DFT results

According to HSE06 ΔSCF on r²SCAN+rVV10 geometries, a Br atom (no bond to the surface; accepting 5 H bonds from N) of reacted HBr (split into Br (with no bond to the surface) and H (on N)) on GaN(10-10) with one NH2 adsorbed at each top-layer Ga site and one H at each top-layer N site (surface coverage 1.01 nm⁻²) (remark: not checked against measurements; other products may be lower) has a core-level Br 3d5/2 binding-energy shift (relative to Br bonded to H in gaseous HBr) of -5.54 eV.